Crystal, System, Functional, Remark, Ground-state q_Bader(Ru) [e], "Final-state partial charge on Ru from Bader analysis, including the charge of the core hole [e]", Range of initial-state Ru 3d5/2 core-level shifts among like atoms (max − min) [eV]
clean Ru(0001), "surface Ru atom (bonded to 9 Ru, and to Cl of the adsorbate; level with the adsorbate-free surface's top heavy atom; one of 7 alike) beside the adsorbed product of the step WCl4* → WCl3* + Cl* (earlier: WCl5 dissociates at its bond to Cl), at a coverage of 0.99/nm²", r2SCAN on r2SCAN+rVV10 geometries, the product may have lower forms, 0.08, -0.20, 0.13